Computed values

Q: What does r²SCAN give for hexagonal IrAl3 (P6_3/mmc) (Na3As-type, (11-20)[1-100] shear, other stress components relaxed)?
A: The separation of the iridium–aluminum neighbours most extended by the load when sheared to 0% strain is 2.793 angstrom, the separation of the iridium–aluminum neighbours most extended by the load when sheared to 1.4% strain is 2.819 angstrom, the separation of the iridium–aluminum neighbours most extended by the load when sheared to 3.5% strain is 2.861 angstrom, the separation of the iridium–aluminum neighbours most extended by the load when sheared to 7% strain is 2.951 angstrom, the separation of the iridium–aluminum neighbours most extended by the load when sheared to 10.5% strain is 3.071 angstrom and the separation of the iridium–aluminum neighbours most extended by the load when sheared to 14% strain is 3.181 angstrom.